Computed values

With PBE, we obtain for copper alloyed with 0.07% zirconium and having 200 nm grains with Σ5(310) boundaries an activation energy of the metal in the covered boundary of 1.36 eV and a segregation energy of -1.80 eV. Calculations on copper alloyed with 0.35% zirconium and having 20 nm grains with Σ5(310) boundaries with VASP (PBEsol) with Borisov's relation yield an activation energy of the metal in the covered boundary of 1.60 eV, a solute left in the grains of 0.000 at%, a segregation energy of -1.75 eV and a log10 of the lifetime in hours of 4.62. Calculations on Cu with 0.22% Y, 60 nm grains and Σ5(310) boundaries with PBE yield an activation energy of the metal in the covered boundary of 0.986 eV and a segregation energy of -2.18 eV. Calculations on Cu with 0.12% In, 200 nm grains and Σ5(100) twist boundaries with PBE yield an activation energy of the metal in the covered boundary of 1.04 eV and a segregation energy of -0.752 eV.